DFT results

## α-cristobalite SiO2(101) with 4.9 NH2 per nm², etch step (*O)3Si(NH2) + H2O(g) → (*O)2Si(NH2)(OH) + *OH (H2O breaking the Si-O back bond), 1.63 nm² cell
rev-vdW-DF2//r2SCAN+rVV10 results
remark: r2SCAN+rVV10 missed its lab check on barriers; the surface is metastable, as it has a lower form
activation barrier (from the adsorbed state): 1.57 eV
transition-state energy (relative to the separated reactants): 1.09 eV
reverse barrier: 1.17 eV

## the reaction Ru(CO)4* → Ru(CO)3* + CO* on Ru/Si-terminated CsCl-type RuSi(110) precovered with 14.4 Si per nm², 0.97 nm² cell
harmonic transition-state theory on optB88-vdW//rev-vdW-DF2 results
remark: the same calculation in rev-vdW-DF2 missed its lab check on clean surfaces' barriers; an adsorbed state may be short-lived; may be too fast, as any rise to the separated fragments isn't counted
log10 of the forward rate constant in s⁻¹ (200 °C): 8.2
log10 of the forward rate constant in s⁻¹ (300 °C): 8.8
log10 of the forward rate constant in s⁻¹ (400 °C): 9.2